Computed values

When Pb2CoNbO6 [#225] is calculated with DFT (LDA) (remark: doubtful: it includes the strain energy of another functional's geometry), the energy of formation is -1.94 eV/atom. When Sr2IrPt [#160] is calculated with DFT-PBEsol, the density of states within about 0.2 eV of the Fermi level is 0.800 states/eV per atom and the mean Fermi velocity is 2.933 10⁵ m/s.